DFT results

| Formula | System | Theory | Remark | E$_{sol}$ (most stable site, vs. free gas, < 0 if bound, median of 5 cells) [eV] |
|---|---|---|---|---|
| TiSi$_{2}$O$_{6}$ (amorphous) | one Kr atom | rev-vdW-DF2 on r²SCAN+rVV10 geometries | not checked against measurements; a learned potential made the glass; in some cells counted from a lower form of the glass | -0.21 |